Calculations on a neutral Al monovacancy in Ruddlesden-Popper SrGd2Al2O7 (simulation box of 48 atoms) with r2SCAN (remark: doubtful: the cells may be in different spin or electronic states, so their differences needn't come from the stated change) yield a net spin moment of the cell of 58.56 μB.
With optB88-vdW, we obtain for a substitutional Co dopant in face-centered cubic Ir (6.25% Co-doped) (remark: doubtful) a net spin moment of the cell of 1.389 μB and a largest spin moment on one atom of 1.119 μB.
Calculations on a neutral Al vacancy in InGa2AlP4 [Pmm2] (32-atom cell) with PBEsol (remark: doubtful) yield a net spin moment of the cell of 0.926 μB.
With r2SCAN+rVV10, we obtain for a neutral Zr vacancy (site 2 of 2) in Zr2Ti2CrN5 [R3m] (40-atom cell) (remark: doubtful) a net spin moment of the cell of 10.17 μB.